First-principles data

At the HSE06 (relaxed in HSE06) level, two H at a single O vacancy site in amorphous In Ga Zn oxide with In, Ga and Zn in the atomic ratio 1:3:2 (site-averaged value) (remark: a learned potential made the glass; not checked against measurements) shows a reaction energy of H2 gas with the vacancy to fill it, per H atom, charge 0 empty and 0 filled, Fermi level at the conduction band edge (CBM), negative if favorable of 0.27 eV and a reaction energy of H2 gas with the vacancy to fill it, per H atom, charge +2 empty and 0 filled, Fermi level at the conduction band edge (CBM), negative if favorable of -0.07 eV.